Calculated properties

- ZrPtZn2 [F-43m], Al substituting for Zn (next to 4 Pt and 4 Zn), 1 in 16: GGA-PBEsol N(E) within ~0.4 eV of E_F 0.314 states/eV per atom
- 9R-BaRuO3 [R-3m], Ca substituting for Ba (site 2 of 2), 1 in 6: GGA-PBEsol N(E) within ~0.4 eV of E_F 0.584 states/eV per atom
- Ni₂CaSiAs [I4mm], As_{Ni}⁰ center, 25 atoms per supercell: HSE03 N(E) within ~0.4 eV of E_F 0.362 states/eV per atom
- CdCu₂Ca₅ [Fmmm], Li_{Cd} center, 1 out of 4: HSE06 N(E) within ~0.4 eV of E_F 0.573 states/eV per atom
- Ni₇Zr₄Ge₆ [Im3̄m], Sb_{Ge} center, 1 out of 12: GGA-PBEsol N(E) within ~0.4 eV of E_F 0.766 states/eV per atom
- SnGe₁₃ [Imm2], V_{Ge}⁰ center (site 3 of 7), 28 atoms per supercell: GGA-PBEsol (remark: doubtful: a label or description may not fit the structure that was computed) N(E) within ~0.4 eV of E_F 0.229 states/eV per atom
- Mn2Zn5Ga [Pbam], neutral Mn vacancy, 32-atom cell: r2SCAN+rVV10 N(E) within ~0.4 eV of E_F 0.385 states/eV per atom, spin polarization near E_F -32.85 %, net spin magnetic moment per cell 21.86 μ_B, maximum atom-resolved spin moment 3.546 μ_B
- Pt₃NiNb₄Si₈ [I4̄2m]: SOGGA N(E) within ~0.4 eV of E_F 0.476 states/eV per atom, mixing energy relative to NbNiSi₂ and NbPtSi₂ in the P4/nmm structure -4.808 meV/atom
- Nb₄BaLi₃O₁₂ [Im3̄]: LDA N(E) within ~0.4 eV of E_F 0.139 states/eV per atom
- D019 Mg3Y [P63/mmc], Mn substituting for Mg, 1 in 18: GGA-PBEsol N(E) within ~0.4 eV of E_F 0.798 states/eV per atom, spin polarization near E_F -4.69 %, net spin magnetic moment per cell 3.372 μ_B, maximum atom-resolved spin moment 3.897 μ_B
- Pt₂IrRuLa₈ [P2/m], Ir_{Pt}⁰ center, 24 atoms per supercell: GGA-PBEsol N(E) within ~0.4 eV of E_F 0.991 states/eV per atom
- VSiC₂ [P3m1], Vac_{C}⁰ center (site 4 of 6), 48 atoms per supercell: GGA-PBEsol N(E) within ~0.4 eV of E_F 0.436 states/eV per atom